Calculated properties

Compound	Case	Functional	Mean bond length from Hf to the ligand's carbonyl O [Å]	Mean bond length from Hf to hydroxide [Å]	Mean bond length from Hf to water [Å]	Number of hydrogen bonds donated to the outer waters	Number of hydrogen bonds accepted from the outer waters
aqueous [Hf(CH4N2O)(OH)4(H2O)]	octahedral, singlet, ligand bound by 1 carbonyl O; ligand, in any protonation state: urea	B3LYP-D4/C-PCM with 12 explicit outer waters	2.232	2.055	2.341	7	6